Computed values

Compound, Symmetry, Case, Theory, Remark, "Single-atom (Einstein) wavenumber (stiffest axis, with all other atoms held) [cm-1]"
quartz (silica), P3221, "Zr–O complex (Zr_Si–O_i), charge -2, C1 symmetry, atom: the defect's O, with 1 Si and 1 Zr as neighbours", HSE06 at r²SCAN's lattice, further local modes may be missing, 817